DFT results

HSE06 ΔSCF on r2SCAN+rVV10 geometries run on hydroxylated monoclinic HfO2(001), with 7.6 bridging OH per nm², C atom (bonded to 2 O and C) of intact adsorbed acetic acid, coverage 0.95 per nm² (remark: not checked against measurements; at best metastable, as a reacted form is lower; less sure, as electrons probably drifted into a level that the hole pulls down) finished: C 1s CLS vs. the C site with 2 O and one C as bonded neighbors in gas-phase AcOH = -0.52 eV